Ba3AlP3 (Cmce) was studied in r2SCAN+rVV10, where its root-mean-square displacement of Ba along one axis at 298 K equals 0.113 angstrom, its root-mean-square displacement of Al along one axis at 298 K equals 0.099 angstrom and its root-mean-square displacement of P along one axis at 298 K equals 0.111 angstrom.
Ba7Al(BO3)6 (R-3, rhombohedral) was studied in r²SCAN, where its root-mean-square displacement of Ba along one axis at 298 K equals 0.103 angstrom, its root-mean-square displacement of Al along one axis at 298 K equals 0.082 angstrom, its root-mean-square displacement of B along one axis at 298 K equals 0.090 angstrom and its root-mean-square displacement of O along one axis at 298 K equals 0.108 angstrom.